Computed values

Within LDA, Co substituting for Cr in WCrSi4 in C2/m (1 in 6) is found to have a D(E) averaged from about 0.4 eV below to about 0.4 eV above EF of 0.218 states/eV per atom.
A 2D form of copper oxide CuO was studied in PBEsol+D3, where its D(E) averaged from about 0.4 eV below to about 0.4 eV above EF equals 0.442 states/eV per atom.